First-principles data

crystal	case	functional	remark	Zn 2p3/2 BE (vs. E_vac of the adsorbate-free surface, one-point calibration to experiment) [eV]
bare a-InGaZnO4 surface	surface Zn atom (bonded to 3 O, and to N of the adsorbate; 1.1 Å below the adsorbate-free surface's top heavy atom) beside reacted ZrCp(NMe2)3 (split into C9H17N2Zr (on O and Zn) and C2H6N (on Ga)), 0.86 nm⁻² coverage	r2SCAN ΔSCF on r2SCAN+rVV10 geometries	its lab check passed, but had no case like this; one small patch, and a learned potential made the glass; its calibration, in a metal, may not carry over; other products may be lower	1027.49